Nb3VC2N2 in Pmm2 by mBEEF -> mean density of states in a window of roughly ±0.2 eV centred on E_F 0.459 states/eV per atom
La2PAs in R-3m by PBEsol -> mean density of states in a window of roughly ±0.2 eV centred on E_F 0.126 states/eV per atom, modulus of rigidity (Hill average) 44.11 GPa, Young's modulus (Voigt–Reuss–Hill average) 110.5 GPa, single-crystal elastic constant C11 129.9 GPa, single-crystal elastic constant C12 39.40 GPa, single-crystal elastic constant C13 54.28 GPa
HfNb2C in Cmmm by WC -> mean density of states in a window of roughly ±0.2 eV centred on E_F 0.546 states/eV per atom, mean carrier speed at the Fermi energy 3.493 10⁵ m/s
BaMgAlSn₂ in I4̄m2 by PBEsol -> mean density of states in a window of roughly ±0.2 eV centred on E_F 0.398 states/eV per atom, modulus of rigidity (Hill average) 15.69 GPa, Young's modulus (Voigt–Reuss–Hill average) 41.99 GPa, single-crystal elastic constant C11 64.60 GPa, single-crystal elastic constant C12 31.48 GPa, single-crystal elastic constant C13 34.97 GPa
Sc₃AlO in Cmmm by WC -> mean density of states in a window of roughly ±0.2 eV centred on E_F 0.544 states/eV per atom
lanthanum nitride (LaN) in P6₃/mmc by PBEsol -> mean density of states in a window of roughly ±0.2 eV centred on E_F 0.115 states/eV per atom, energy relative to wurtzite 216.6 meV per atom
TaPd₂Ni in P4/mmm, (001) plane strained biaxially by -1.2% by r2SCAN+rVV10 -> mean density of states in a window of roughly ±0.2 eV centred on E_F 1.190 states/eV per atom, mean carrier speed at the Fermi energy 2.108 10⁵ m/s, spin polarization near the Fermi level 46.33 %, largest on-site spin moment 0.311 μB, E_strain 4.436 meV per atom, half-trace of the in-plane stress tensor (compression negative) -4.231 GPa
V₄SnB₂Se in P6̄m2 by LDA+U -> mean density of states in a window of roughly ±0.2 eV centred on E_F 0.562 states/eV per atom
Nb3C2 in R3m, on the lattice of Zr3C2 by PBEsol -> mean density of states in a window of roughly ±0.2 eV centred on E_F 0.586 states/eV per atom, Drude plasma energy ħω_p averaged over directions 3.960 eV, bare in-plane plasma frequency ω_p,ab 4.219 eV, c-axis Drude plasma frequency 3.385 eV, ⟨ρλ⟩ (orientational average) 13.20 10⁻¹⁶ Ω m², ρλ figure of merit for basal-plane transport 12.04 10⁻¹⁶ Ω m²
MoHfFeAl in P4mm by MS2 -> mean density of states in a window of roughly ±0.2 eV centred on E_F 0.810 states/eV per atom, mean carrier speed at the Fermi energy 2.738 10⁵ m/s, spin polarization near the Fermi level 18.00 %, largest on-site spin moment 1.471 μB
BaMgCu2 in R-3m by r2SCAN+rVV10+SOC -> mean density of states in a window of roughly ±0.2 eV centred on E_F 0.553 states/eV per atom, mean carrier speed at the Fermi energy 5.391 10⁵ m/s
NbMoCN in R3m, at 5 gigapascals by PBEsol -> mean density of states in a window of roughly ±0.2 eV centred on E_F 0.398 states/eV per atom, mean carrier speed at the Fermi energy 5.241 10⁵ m/s
BaCaCu₄Si₄ in Cmmm, fixed BaCaAu₄Si₄ cell by rMS-RPBEl -> mean density of states in a window of roughly ±0.2 eV centred on E_F 0.383 states/eV per atom
B2 TiRu in Pm3̄m, shear strain of +6.75% between the [001] and [110] directions by r²SCAN -> mean density of states in a window of roughly ±0.2 eV centred on E_F 0.228 states/eV per atom, mean carrier speed at the Fermi energy 7.426 10⁵ m/s, E_strain 18.85 meV per atom, shear stress τ 6.282 GPa
ZnInGe3 in Cm by HSE06 (remark: doubtful) -> mean density of states in a window of roughly ±0.2 eV centred on E_F 0.251 states/eV per atom
BaFe₂C₂ in I4/mmm, (001) plane strained biaxially by +1.5% by revTPSS -> mean density of states in a window of roughly ±0.2 eV centred on E_F 0.576 states/eV per atom
TiWC in Cm by LAK -> mean density of states in a window of roughly ±0.2 eV centred on E_F 0.354 states/eV per atom
HfNbGe₂ in R3̄m by PBEsol -> mean density of states in a window of roughly ±0.2 eV centred on E_F 0.554 states/eV per atom, mean carrier speed at the Fermi energy 4.077 10⁵ m/s, modulus of rigidity (Hill average) 57.91 GPa, Young's modulus (Voigt–Reuss–Hill average) 152.6 GPa, single-crystal elastic constant C11 216.0 GPa, single-crystal elastic constant C12 79.78 GPa
VNiIrPt in Pmmm by r2SCAN+rVV10 -> mean density of states in a window of roughly ±0.2 eV centred on E_F 0.774 states/eV per atom, mean carrier speed at the Fermi energy 3.488 10⁵ m/s, spin polarization near the Fermi level 16.13 %, largest on-site spin moment 0.847 μB
ScTi₃ in Cmcm by mBEEF -> mean density of states in a window of roughly ±0.2 eV centred on E_F 0.815 states/eV per atom
Ga5PBi2Sb2 in R3m by HSE06 -> mean density of states in a window of roughly ±0.2 eV centred on E_F 0.036 states/eV per atom
BaGa₂ in Fd3̄m by PBEsol+D3(BJ) -> mean density of states in a window of roughly ±0.2 eV centred on E_F 0.550 states/eV per atom
Ti₄N₃O in Cmmm by HSE06 -> mean density of states in a window of roughly ±0.2 eV centred on E_F 0.285 states/eV per atom
CaAuSi in Pmma by r²SCAN (remark: doubtful) -> mean density of states in a window of roughly ±0.2 eV centred on E_F 0.273 states/eV per atom